{"compound": "Sr4Te3S", "space_group": "Pm-3m, cubic", "method": "r2SCAN", "V/N [Å³ per atom]": 35.5}